DFT results

| formula | symmetry | system | method | remark | result |
|---|---|---|---|---|---|
| PdGeTe | F-43m | - | HISS+SOC | - | DOS near EF (about ±0.2 eV) 0.093 states/eV per atom |
| CoB | Pnma | -0.8% biaxial strain in the (001) plane | DFT (r2SCAN) | - | DOS near EF (about ±0.2 eV) 0.173 states/eV per atom; energy difference ΔE with respect to the unstrained lattice 1.548 meV per atom; mean in-plane normal stress in the tension-positive convention -4.342 GPa |
| Ir3Si2 | P-3m1 | - | hybrid DFT (HSE06) | - | DOS near EF (about ±0.2 eV) 0.177 states/eV per atom |
| V3Mo5 | P4/mmm | -0.5% biaxial strain in the (001) plane | DFT (r2SCAN) | - | DOS near EF (about ±0.2 eV) 0.544 states/eV per atom; energy difference ΔE with respect to the unstrained lattice 1.011 meV per atom; mean in-plane normal stress in the tension-positive convention -2.378 GPa |
| MgLaSn2 | P4/mmm | - | DFT (LDA) | - | DOS near EF (about ±0.2 eV) 0.589 states/eV per atom |
| Cd4BiTeSBr | I-4m2 | - | rev-vdW-DF2 | - | DOS near EF (about ±0.2 eV) 0.367 states/eV per atom |
| Sc3O | R-3c | - | MS1 | - | DOS near EF (about ±0.2 eV) 1.038 states/eV per atom |
| HfPdAgIn | F-43m | - | DFT (r2SCAN) | - | DOS near EF (about ±0.2 eV) 0.358 states/eV per atom; average Fermi velocity 5.801 10⁵ m/s; direction-averaged ωp 4.280 eV; direction-averaged resistivity scaling figure of merit (ρ0λ) 16.40 10⁻¹⁶ Ω m² |
| TiCuAu | I4mm | - | DFT (LDA) | - | DOS near EF (about ±0.2 eV) 0.731 states/eV per atom; average Fermi velocity 1.428 10⁵ m/s; highest spin moment of any atom 0.000 Bohr magnetons |
| ordered Hf0.5Ti0.5Al | P4/mmm | +3% shear strain between [001] and [110] | r²SCAN+SOC | - | DOS near EF (about ±0.2 eV) 0.725 states/eV per atom; average Fermi velocity 4.458 10⁵ m/s; energy difference ΔE with respect to the unstrained lattice 5.702 meV per atom; shear stress σs 3.496 GPa |
| CdCu4O5 | I-4m2 | - | DFT (LDA) | - | DOS near EF (about ±0.2 eV) 0.990 states/eV per atom |
| Y2LuAlO | P4/mmm | - | hybrid DFT (HSE06) | - | DOS near EF (about ±0.2 eV) 0.547 states/eV per atom; shear modulus (VRH average) 56.13 GPa; modulus of elasticity (Hill average) 138.6 GPa; elastic stiffness coefficient c11 156.1 GPa; elastic stiffness coefficient c12 33.36 GPa; elastic stiffness coefficient c13 56.94 GPa |
| Ga4SSe3Te2 | R3m | - | HSE06+D3(BJ) | - | DOS near EF (about ±0.2 eV) 0.196 states/eV per atom |
| Cr2Mn | Cmcm | +1.6% biaxial strain in the (010) plane, other dimensions held | WC | - | DOS near EF (about ±0.2 eV) 1.280 states/eV per atom |
| AgCu2Al4 | Cmmm | - | DFT (LDA) | - | DOS near EF (about ±0.2 eV) 0.292 states/eV per atom |
| In2PdNi | P4/mmm | - | hybrid DFT (HSE06) | - | DOS near EF (about ±0.2 eV) 0.265 states/eV per atom; average Fermi velocity 11.55 10⁵ m/s; shear modulus (VRH average) 42.83 GPa; modulus of elasticity (Hill average) 115.8 GPa; elastic stiffness coefficient c11 204.1 GPa; elastic stiffness coefficient c12 73.06 GPa |
| BaSrZnAl | R3m | - | r²SCAN+D3(BJ) | - | DOS near EF (about ±0.2 eV) 1.028 states/eV per atom; average Fermi velocity 2.533 10⁵ m/s |
| Nb | Fddd | -0.75% biaxial strain in the (010) plane | hybrid DFT (HSE06) | - | DOS near EF (about ±0.2 eV) 0.891 states/eV per atom; average Fermi velocity 6.443 10⁵ m/s; energy difference ΔE with respect to the unstrained lattice 1.462 meV per atom; mean in-plane normal stress in the tension-positive convention -1.810 GPa |
| La2AgSi | Fm-3m | - | DFT (LDA) | - | DOS near EF (about ±0.2 eV) 0.923 states/eV per atom; average Fermi velocity 2.554 10⁵ m/s |
| MgPtPd2 | P4/mmm | -2% biaxial strain in the (001) plane | optPBE-vdW | - | DOS near EF (about ±0.2 eV) 1.021 states/eV per atom; average Fermi velocity 3.671 10⁵ m/s; mean in-plane normal stress in the tension-positive convention -2.739 GPa |
| Mg4LaAg | P4/mmm | - | SCAN+rVV10 | doubtful | DOS near EF (about ±0.2 eV) 0.509 states/eV per atom |
| CaCu4P2 | R-3m | -0.5% biaxial strain in the (0001) plane | MS-B86bl | - | DOS near EF (about ±0.2 eV) 0.208 states/eV per atom |
| CoAlSi | F-43m | - | LDA (VWN) | - | DOS near EF (about ±0.2 eV) 0.646 states/eV per atom; average Fermi velocity 5.612 10⁵ m/s |
| La3In2 | Immm | - | DFT (LDA) | - | DOS near EF (about ±0.2 eV) 0.978 states/eV per atom |
| Ta2FeCoNi4 | Cmmm | - | DFT (r2SCAN) | - | DOS near EF (about ±0.2 eV) 0.601 states/eV per atom; spin polarization ratio near the Fermi energy -51.52 %; highest spin moment of any atom 2.171 Bohr magnetons |
| Ti2SbS | R3m | - | OFR2 | - | DOS near EF (about ±0.2 eV) 0.668 states/eV per atom; average Fermi velocity 3.734 10⁵ m/s |
| AgCuIn2 | I4/mmm | - | DFT (r2SCAN) | - | DOS near EF (about ±0.2 eV) 0.321 states/eV per atom; average Fermi velocity 11.29 10⁵ m/s; direction-averaged ωp 8.946 eV; ħω_p,ab 9.046 eV; Drude plasma frequency for light polarized along c 8.743 eV; direction-averaged resistivity scaling figure of merit (ρ0λ) 8.537 10⁻¹⁶ Ω m² |
| Ni5SiAs | P4/mmm | - | DFT (LDA) | - | DOS near EF (about ±0.2 eV) 0.576 states/eV per atom |
| RhCo3Al4 | P4/mmm | - | DFT (r2SCAN) | - | DOS near EF (about ±0.2 eV) 0.448 states/eV per atom |
| LuTe | P-6m2 | - | AM05 | - | DOS near EF (about ±0.2 eV) 1.006 states/eV per atom; average Fermi velocity 3.776 10⁵ m/s |
| Zn4SSe2Te | P4/mmm | - | DFT (LDA) | - | DOS near EF (about ±0.2 eV) 0.317 states/eV per atom |
| HfNi4Cu | F-43m | on the lattice of TaNi4Cu | hybrid DFT (HSE06) | - | DOS near EF (about ±0.2 eV) 0.365 states/eV per atom |